First-principles data

rev-vdW-DF2 run on otherwise H-terminated Si(110), band of the Si-H stretch of SiH bonded to three Si (one mode per cell) beside the reacting site before the step H2O(g) → OH* + H* (at two bonded surface atoms (bare Si and bare Si)), cell covering 1.3 square nanometres (remark: not checked against measurements) finished: infrared intensity I⊥ (per cell, field perpendicular to the surface plane) = 9.8 km/mol
PBEsol ΔSCF on r²SCAN+rVV10 geometries run on clean NiSi(010) (Pnma setting, b the shortest axis), N atom (bonded to 2 C and Ta; N-C 1.45 Å, N-Ta 1.94 Å; one of 2 alike) of intact adsorbed Ta(NMe2)5, surface coverage 0.44 nm⁻² (remark: its lab check passed, but had no case like this; the thin slab distorts; the surface is metastable, as it has a lower form; at best metastable, as a reacted form is lower; a charge-transfer final state, so the main line may lie higher) finished: N 1s binding energy (referenced to the Fermi level, calibrated to one measured line) = 399.41 eV
DFT-PBEsol run on cobalt silicide CoSi2 in #225, C1 (fluorite) structure, fully relaxed tensile deformation in the [211] direction (remark: past the first instability in r2SCAN) finished: σ_true at 25% tensile strain = 30.3 GPa, σ_true at 26.2% tensile strain = 30.1 GPa, σ_true at 27.5% tensile strain = 27.4 GPa
DFT-HSE06 run on gallium nitride GaN, Mn–Li defect pair (Mn_{Ga}–Li_{Ga}), most favourable atomic arrangement for each defect charge (remark: not checked against measurements) finished: change in defect formation energy at -1.5% volumetric strain under hydrostatic deformation, charge state -2, Fermi level at the VBM = 60 meV, change in defect formation energy at +1.5% volumetric strain under hydrostatic deformation, charge state -2, Fermi level at the VBM = -70 meV, formation energy at -2% (001) biaxial strain relative to the unstrained crystal, charge state -2, Fermi level at the valence band maximum = -7 meV, formation energy at +2% (001) biaxial strain relative to the unstrained crystal, charge state -2, Fermi level at the valence band maximum = -424 meV, strain-induced shift in formation energy for the lowest-energy defect orientation, uniaxial stress along [100], -1% strain, q = -2, EF = E_VBM = -75 meV, strain-induced shift in formation energy for the lowest-energy defect orientation, uniaxial stress along [100], +1% strain, q = -2, EF = E_VBM = -103 meV
DFT-r2SCAN run on one additional H atom incorporated in an amorphous W4N matrix, mean of the supercells, without zero-point correction (remark: not checked against measurements; a learned potential made the glass) finished: lowest site solution energy per atom referenced to gaseous H2 = -0.23 eV
DFT-PBEsol run on OH-terminated α-cristobalite SiO2(101) with 4.9 single Si-OH groups per nm², band of the symmetric N-C stretch of CH3 bonded to N (one mode per cell) at the reacting site after the step O-Hf(C5H5)(NMe2)2* → O-HfH(C5H5)(NMe2)* + MeN=CH2 (earlier: HfCp(NMe2)3 binds at O-H and loses NMe2 as HNMe2), cell covering 1.6 square nanometres (remark: not checked against measurements; the product may have lower forms; rough, from few k-points) finished: total in-plane IR intensity per cell (both components added) = 99 km/mol
ωB97X-D3(BJ) run on the reactant complex of the gas-phase protolysis Ir(CH3O)F5 + CH3OH → Ir(CH3O)2F4 + HF, quartet finished: entropy change from the isolated reactants at 298 K and 1 bar = -153.6 J/(mol K), Hirshfeld fragment charge (first reactant) = -0.39 e, net spin population (α − β) on the first reactant moiety = 2.00
DFT-r2SCAN run on amorphous InGaO_x (In/Ga = 3/1), O atom (bonded to 4 In; 3.89 Å from the defect) at an O vacancy with one H 3.2 Å away (charge -1; as H on metal; the missing O was bonded to 4 In; the metals nearest to the vacant site are In at 1.8 Å, In at 1.8 Å, In at 2.4 Å, In at 3.8 Å and In at 3.8 Å) (remark: not checked against measurements; a learned potential made the glass; metals trap two of the electrons, and in HSE06 such forms are almost never as stable as charge +1; without the cell's charged background, about 0.2 eV higher per unit of positive charge; with the core hole its sign may differ) finished: O 1s XPS binding energy shift (initial-state approximation) referenced to the mean of all O sites in the defect-free film = -0.09 eV, initial-state O 1s core-level binding energy shift relative to the same atom in the defect-free structure = -0.31 eV
DD-RSH-CAM run on Bi3SbTe6 in R-3m, interstitial Si, an ordered alloy finished: nearest-neighbour Si–Te distance, charge state +4 = 2.49 Å, nearest-neighbour Si–Te distance, charge state +2 = 2.84 Å
DFT-r2SCAN run on amorphous indium gallium zinc oxide with an atomic ratio of In:Ga:Zn = 1:3:2, O atom (bonded to 1 In, 1 Ga and 2 Zn; 2.93 Å from the defect) at interstitial H (charge -1; as a hydroxyl; nearest metals Ga at 2.4 Å, Zn at 2.4 Å, In at 2.7 Å, Ga at 3.0 Å and Ga at 3.0 Å) (remark: not checked against measurements; a learned potential made the glass; metals trap two of the electrons, and in HSE06 such forms are almost never as stable as charge +1; without the cell's charged background, about 0.2 eV higher per unit of positive charge; with the core hole its sign may differ) finished: O 1s XPS binding energy shift (initial-state approximation) referenced to the mean of all O sites in the defect-free film = 0.12 eV, initial-state O 1s core-level binding energy shift relative to the same atom in the defect-free structure = -0.08 eV
harmonic transition-state theory on rev-vdW-DF2 run on SiBr3* dissociation into SiBr2* + Br* on ScSi(010) (Sc/Si termination, c < a < b setting) (remark: this method missed its lab check on barriers; further bonds break past the saddle) finished: base-10 logarithm of the forward reaction rate constant in s⁻¹ at 200 °C = 12.0, base-10 logarithm of the forward reaction rate constant in s⁻¹ at 300 °C = 12.1, base-10 logarithm of the forward reaction rate constant in s⁻¹ at 400 °C = 12.1, log10 of the backward rate constant in site⁻¹ s⁻¹ at 300 °C and unit coverages = 0.0
DFT-r2SCAN run on excess Ir atom in a SiC:H dielectric with 42% H, defect charge 0, energetically preferred site of each cell, arithmetic mean over cells (remark: not checked against measurements; the glass is a bond-switching model; charge or spin leaves the guest in some cells) finished: heat of solution relative to bulk Ir = 0.72 eV, solution energy relative to an isolated Ir atom = -6.38 eV
ωB97X-D3(BJ) run on pre-reaction complex of the gas-phase protolysis TiF4 + CH3CH2OH → Ti(CH3CH2O)F3 + HF, multiplicity = 1 finished: interatomic distance R(Ti-F) for the bond cleaved during the reaction = 1.77 Å, Mayer bond order of the Ti–F bond broken in the reaction = 0.91, interatomic distance R(H-O) for the bond cleaved during the reaction = 0.97 Å, Mayer bond order of the H–O bond broken in the reaction = 0.95, titanium–oxygen distance for the bond that the reaction forms = 2.24 Å, Ti-O Mayer bond order (bond formed by the reaction) = 0.28
HSE06 on r²SCAN geometries run on InGaZnO4 (amorphous, low density, 5.24 g/cm³), O atom (bonded to 2 Ga and 1 Zn; 3.59 Å from the defect) at an O vacancy with one H 2.5 Å away (charge -1; as H on metal; the missing O was bonded to 1 In and 2 Zn; the metals nearest to the vacant site are Zn at 1.2 Å, In at 1.9 Å, Zn at 2.8 Å, Ga at 3.1 Å and Ga at 3.4 Å) (remark: such values missed their lab check; a learned potential made the glass; metals trap two of the electrons, and in HSE06 such forms are almost never as stable as charge +1) finished: C_Q (e²qQ/h) of ¹⁷O = 5.51 MHz
r²SCAN with a full core hole run on amorphous In-Ga oxide (In:Ga = 2:1), O atom (of those within 4 Å) whose 1s level changes most at an O vacancy (charge 0) (remark: such values missed their lab check; a learned potential made the glass; some sites may ionize in a larger cell; some sites aren't minima in HSE06; some sites include a lasting rearrangement of the glass) finished: O K-edge XAS onset shift vs. the same atom without the defect (mean of the 8 sites with 3 In and 1 Ga nearest neighbors) = -0.34 eV, average defect-induced shift in the absorption onset of the O K edge, same atom with and without the defect, for the 3 absorbing sites bonded to 4 In = -0.29 eV, O K-edge XAS onset shift vs. the same atom without the defect (mean of the 5 sites with 1 In and 2 Ga nearest neighbors) = 0.16 eV, O K-edge absorption centroid shift relative to the same atom without the defect, averaged over 29 sites = -0.08 eV, shift in the centre of gravity of the O K-edge absorption with respect to the same atom in the absence of the defect, minimum across 29 sites = -0.33 eV, highest value over 29 sites of the oxygen K-edge X-ray absorption centroid shift, referenced to the same atom without the defect = 0.20 eV
harmonic transition-state theory on RPBE//rev-vdW-DF2 run on the reaction Ni(acac)2* → Ni(CH3C(O)CC(CH3)O)(acac)* + H* on Al/Ni-terminated NiAl(110) precovered with 4.9 C2H5 per nm², 1.64 nm² cell, acac: acetylacetonate (remark: may be too fast, as any rise to the separated fragments isn't counted; the reactant is unbound in this method, so this means little) finished: base-10 logarithm of the forward reaction rate constant in s⁻¹ at 200 °C = -34.7, base-10 logarithm of the forward reaction rate constant in s⁻¹ at 300 °C = -26.9, base-10 logarithm of the forward reaction rate constant in s⁻¹ at 400 °C = -21.4
RPBE//r²SCAN+rVV10 run on pristine Nb(110) surface, reaction WF6 → WF5* + F* (dissociative adsorption), cell cross-section 1.23 nm² parallel to the surface (remark: r2SCAN+rVV10 missed its lab check on barriers; a structure isn't fully relaxed; other bonds change too) finished: forward barrier from the beginning of the reaction path = 0.10 eV, saddle-point energy relative to the separated reactants = -0.95 eV, reverse barrier = 2.10 eV
LC-ωPBE-D3(BJ)/SMD//B3LYP-D4 run on the aqueous cleavage of the B-O bond of BF2-OSi(OH)3 (a cluster model of borosilicate glass) by HO2⁻ (keeping its O-O bond), 3 further explicit waters, etchant at 1 mol/L, associative path (remark: this method missed its lab check; no saddle was found, so a constrained structure stands in for it) finished: free energy of activation from the separated reactants to the first transition state at 25 °C (B–O bond formation with 2 hydrogen transfers) = -10.0 kJ mol⁻¹, G_rel of the 3rd TS (B-O bond-breaking step, T = 25 °C, zero at isolated reactants) = 2.2 kJ mol⁻¹
DFT-r2SCAN run on amorphous indium gallium zinc oxide with an atomic ratio of In:Ga:Zn = 10:1:1, 12 O atoms (those within 4 Å of the defect) at interstitial H (charge -1; as H on metal; nearest metals In at 1.8 Å, In at 2.8 Å, Zn at 2.9 Å, Ga at 3.2 Å and In at 3.2 Å) (remark: not checked against measurements; a learned potential made the glass; usually not the lowest form at this charge; includes a lasting rearrangement of the glass; without the cell's charged background, about 0.2 eV higher per unit of positive charge) finished: site-averaged initial-state O 1s CLBE shift relative to the same sites without the defect = 0.06 eV
r²SCAN-D4//ωB97X-D3(BJ) run on electron attachment to an isolated Fe(CO)4(PF3) molecule with dissociation into neutral Fe(CO)4 and the PF3⁻ anion (remark: not checked against measurements; the double hybrid and the other functionals disagree; a ground state's spin is unsure) finished: thermochemical threshold at 0 K = 1.94 eV
HSE06 ΔSCF on r²SCAN+rVV10 geometries run on hydroxylated β-Ga2O3(010) (5.8 terminal OH/nm², 5.8 bridging OH/nm²), Ga atom (in CH3Ga; bonded to C, and to 4 O of the surface) of the adsorbed product of the step O-H* + O-GaMe2* → (O)2GaMe* + CH4 (earlier: GaMe3 binds at O-H and loses Me as CH4), surface coverage 0.73 nm⁻² (remark: its lab check passed, but had no case like this; the product may have lower forms) finished: gallium 2p3/2 core-electron binding energy shift (ΔCEBE) from the same level in the substrate = -0.40 eV
HISS run on H_i near the a-HfO2/1L-WS2 interface, at a depth of 0.4 Å inside the single-layer WS2 measured from interface 1, with 1 O bond(s) in the +1 charge state and 1 Hf bond(s) in the -1 charge state (remark: one site in one model; its depth differs with its charge; the same calculation in HSE06 missed its lab check) finished: effective correlation energy U for defect charge q = 0 = -3.62 eV
r²SCAN+rVV10 run on cluster of 3 aluminum atoms on hydroxylated monoclinic HfO2(-111) with terminal and bridging OH densities of 2.3 and 2.3 per nm², most stable isomer lying flat on the surface finished: shortest Al-Al bond length in the cluster = 2.72 Å, distance to the nearest surface O atom = 1.89 Å, Q_Bader of the cluster = 1.67 e, net spin magnetisation of the cluster by Hirshfeld partitioning = 0.5 Bohr magnetons, energy to detach the cluster from the support with its shape held frozen (positive if bound) = 4.54 eV
r²SCAN+rVV10 run on glassy MgSiO3, reaction Si-O + H2 → Si-H + H-O of one molecule with one Si-O bond, one representative site: d(Si–O) = 1.68 Å, attacked Si neighbors 4 O, leaving O neighbors 2 Si + 1 Mg, ∠Si–O–X = 90°, 154° from this bond (remark: a learned potential made the glass) finished: calculated Eg (Γ point, unreacted cell without the molecule) = 4.24 eV, calculated supercell band gap at Γ with the unreacted molecule nearby = 4.38 eV, calculated supercell bandgap at the Γ point in the transition state = 4.33 eV, calculated HOMO–LUMO gap of the product cell at Γ = 4.34 eV
LAK on r²SCAN geometries run on amorphous In-Ga-Zn oxide (In:Ga:Zn = 2:1:3), O atom (bonded to 2 Ga and 1 Zn; 3.93 Å from the defect) at interstitial H (charge -1; as H on metal; nearest metals Zn at 1.7 Å, Zn at 1.9 Å, Zn at 2.5 Å, Zn at 2.8 Å and Zn at 3.1 Å) (remark: such values missed their lab check; a learned potential made the glass; usually not the lowest form at this charge; includes a lasting rearrangement of the glass) finished: C_Q (e²qQ/h) of ¹⁷O = 4.55 MHz
rev-vdW-DF2//r²SCAN+rVV10 run on InAs (111)B (clean, 2x2 reconstruction), reaction AsH2C(CH3)3(g) → AsHC(CH3)3* + H* (dissociative adsorption) at two atoms of one trimer (bare As and bare As), cell cross-section 1.92 nm² parallel to the surface (remark: not checked against measurements) finished: adsorption energy before reaction (negative if bound) = -0.43 eV, energy of reaction, from isolated reactants to product = -0.28 eV
G0W0@ωB97X-D3(BJ)//ωB97X-D3(BJ) run on gaseous LaCl3(C2H4), name: trichloro(ethylene)lanthanum (remark: not checked against measurements) finished: binding energy of occupied level 7, counted from the highest, with levels of like energy grouped = 18.0 eV, binding energy of occupied level 8, counted from the highest, with levels of like energy grouped = 21.3 eV, binding energy of occupied level 9, counted from the highest, with levels of like energy grouped = 23.0 eV, binding energy of occupied level 10, counted from the highest, with levels of like energy grouped = 23.6 eV, binding energy of occupied level 11, counted from the highest, with levels of like energy grouped = 26.1 eV, binding energy of occupied level 12, counted from the highest, with levels of like energy grouped = 27.1 eV
r²SCAN on r²SCAN+rVV10 geometries run on TiO2(110) (rutile, clean surface), adsorbed product of the step SiH3(NiPr2) → SiH3* + NiPr2*, surface coverage 0.87 nm⁻² (remark: the product may have lower forms) finished: E_vac(with adsorbate) − E_vac(without adsorbate) = -1.08 eV
r²SCAN + T-matrix and Boltzmann transport run on tetragonal rutile SnO2, As atom occupying an O lattice site, q = +3, As relaxed off-site to a vacancy–interstitial-like geometry, no electron–phonon scattering, defect density 1e20 cm⁻³ (remark: this method missed its lab check on dopants that give free carriers) finished: average inverse relaxation time for phonon-defect scattering at 1.5 THz (mass term only) = 0.22 ns⁻¹, average inverse relaxation time for phonon-defect scattering at 2 THz (mass term only) = 0.83 ns⁻¹, average inverse relaxation time for phonon-defect scattering at 3 THz (mass term only) = 19 ns⁻¹, average inverse relaxation time for phonon-defect scattering at 4 THz (mass term only) = 15 ns⁻¹, average inverse relaxation time for phonon-defect scattering at 6 THz (mass term only) = 24 ns⁻¹, average inverse relaxation time for phonon-defect scattering at 8 THz (mass term only) = 27 ns⁻¹
DFT-HSE06 run on MgO in Fm-3m, Ti on Mg's site next to a vacancy of Mg, in its lowest form at each charge (remark: the supercell may bias an open shell's anisotropy; not checked against measurements) finished: minimum eigenvalue of the elastic dipole tensor P(q = -2), electron chemical potential at the VBM (positive for a defect that expands the host) = 7.0 eV, second-largest principal value of the elastic dipole tensor Pij at q = -2 with the Fermi level at the valence band edge (positive sign for expansion) = 8.0 eV, elastic dipole tensor, max. principal value (q = -2, EF at VBM, > 0 for expansion) = 10.0 eV
optB88-vdW//rev-vdW-DF2 run on chd adsorbed on Al/Ru-terminated RuAl(110), chd: 1,3-cyclohexadiene (remark: the same calculation in rev-vdW-DF2 missed its lab check) finished: E_ads (negative if bound) = -2.00 eV, ΔEf [CH4(g)/H2(g) reference] = 4.50 eV
DFT-r2SCAN run on polar o-HfO2 with 6.25% of the cations replaced by La and 1.56% of the O sites left vacant as compensation, (111) film, +2% biaxial strain, Hf30La2O63 SQS cell, homogeneous polarization switching via the tetragonal phase (remark: the same calculation in r2SCAN+rVV10 missed its lab check; the tetragonal structure is distorted; real films switch at far lower fields) finished: Ec,int from the path's maximum slope, forward direction = 25.4 MV/cm, ideal coercive field from the steepest point of the switching energy profile, backward = 5.9 MV/cm